Computed values

With r²SCAN+rVV10, we obtain for C10H10Cl4N6Zn (space group Cmc2_1) a volume of 12.7 Å³ per atom.

Calculations on Ti5RuRh4 (space group P4/mmm) with r²SCAN yield a volume of 14.7 Å³ per atom.

Calculations on Y6RhPd2 intermetallic (space group P2_1/c) with r²SCAN yield a volume of 26.9 Å³ per atom.

With r²SCAN+rVV10, we obtain for C14H16N2O2S (space group P-1) a volume of 8.9 Å³ per atom.